DFT results

Q: What does r²SCAN molecular dynamics give for one impact of a neutral 8 eV He atom on clean (100) surface of tungsten (normal incidence, impact parameters 0.70 Å to top-layer W and 1.64 Å to W at depth 1.5 Å, slab at 0 K, depth measured from the topmost host atom, positive inward) (remark: one trajectory, not a mean)?
A: The depth of the projectile (at 0.7 fs) is -3.42 Å, the depth of the projectile (at 4 fs) is -2.77 Å, the depth of the projectile (at 7.3 fs) is -2.12 Å, the depth of the projectile (at 10.7 fs) is -1.47 Å, the depth of the projectile (at 13.8 fs) is -1.04 Å and the depth of the projectile (at 15.9 fs) is -0.98 Å.

Task: estimate the r²SCAN molecular dynamics result for one impact of a neutral 25 eV Ar atom on dimerized Si(100) (2×1) with a single H chemisorbed on every dimer atom (incident along the normal, on a line that passes 1.92 Å from Si 1.2 Å below the top and 0.14 Å from Si 2.5 Å below the top, slab at 0 K, at the moment of the greatest force on the projectile) (remark: the slab is thin for this impact; one trajectory, not a mean).
Answer: depth of the projectile (below the host's highest atom, negative above it) 1.13 Å